Computed values

Task: estimate the BEEF-vdW on rev-vdW-DF2 geometries result for an ordered monolayer of the thiol C10H5F17S (R-SH → RS* + H*, R = 1H,1H,2H,2H-perfluorodecyl, H* on a surface anion) on clean α-Al2O3(1-102) surface (remark: this kind of calculation missed its lab check).
Answer: most favourable monolayer density in terms of energy per molecule (of 2.05, 2.74 and 3.08) 2.74 molecules/nm²